Within AM05, orthorhombic CsSnH [Ama2] is found to have a bulk modulus of 11 GPa. Within PET-OMat-S (machine-learned potential), trigonal ZnHg2SeTe2 [P3m1] is found to have a bulk modulus of 38 GPa.